HSE run on Sr2Pd3P3 [Immm, No. 71] finished: ΔHf = -1.0 eV per atom
DD-r2SCANH run on Rb2SrCdAs2 [P-4m2, No. 115], point defect Cd_Sr^×, 24-atom cell finished: calculated largest gap near EF = 1.266 eV, calculated HOMO-LUMO energy gap ΔEHL = 1.266 eV
GGA-PBEsol run on NaSe2 [I-42d], Bi substituting for Se (4-fold site), 1 in 32 finished: calculated largest gap near EF = 0.346 eV, calculated HOMO-LUMO energy gap ΔEHL = 0.000 eV
r2SCAN+rVV10 run on Mg4AgCu [I422, No. 97], (100) slab, 9.7 Å film (remark: doubtful) finished: N(E) within ~0.2 eV of EF = 0.387 states/eV per atom